Task: estimate the r²SCAN+SOC result for Ta2Ru2IrCo3 (C2/m).
Answer: DOS near E_F (about ±0.2 eV) 0.859 states/eV per atom

Q: What does GGA-PBEsol give for VMnFeSn (F-43m)?
A: The DOS near E_F (about ±0.2 eV) is 0.261 states/eV per atom and the average Fermi velocity is 2.227 10⁵ m/s.